Calculations on a nanosheet of WSeTe (Pnma, orthorhombic) (thickness 1 layer) with PBE+D3(BJ) yield a cleaving energy of 0.56 J m-2.
With DFT-PBE, we obtain for O_C in CrHfCN (Cm, monoclinic) (substituted fraction x = 1/8) a calculated HOMO-LUMO energy gap ΔE_HL of 0.000 eV.
Calculations on Fe2CoNi3 (C2, monoclinic) with MEAM (force field) (remark: without LO-TO splitting) yield a top zone-centre optical mode of 296 1/cm.
With DFT-PBE, we obtain for the Ta2VC3(10-10) surface (P-3m1, trigonal) (10.8 Å thick) a N(E) within ~0.2 eV of E_F of 0.390 states/eV per atom.
Calculations on the PtSeTe(11-20) surface (P3m1, trigonal) (3.9 Å thick) with DFT-PBE yield an electron affinity (EA) of 3.97 eV.
Calculations on Ga2SeS (P-6m2, hexagonal) with PET-OMat-S+D3(BJ) (machine-learned potential) yield a Voigt–Reuss–Hill shear modulus of 22.30 GPa, a VRH Young's modulus of 54.69 GPa, a C11 of 107.8 GPa, a C12 of 23.90 GPa, a C13 of 8.56 GPa and a C33 of 40.34 GPa.
With DFT-PBE, we obtain for S_W^0 in a sheet of WS2 (tungsten disulfide) (36 atoms/cell) a VBM depth below vacuum of 5.27 eV.
With SevenNet-0 (machine-learned potential), we obtain for the TiGeSb(100) surface (P4/nmm, tetragonal) (3.7 Å thick) a surface energy of 0.84 J m-2.